orthorhombic Y2Ir2Co (Immm, orthorhombic)
functional: TPSS
volume: 19 Å³/atom